DFT results

At the AMSET without the carriers' screening of phonons (r²SCAN's bands fitted to HSE06's, with spin-orbit coupling) level, ordered Cd₀.₅Zn₀.₅Sb₂ in P4₁, #76 (temperature: 600, bands: hse06, carriers: electrons, doping: 19) shows an inverse electron lifetime due to polar phonons in the impurity-free crystal at 600 K of 13.2 per ps and an AMSET thermopower at n = 10¹⁹ cm⁻³ and T = 600 K of -379 uV/K.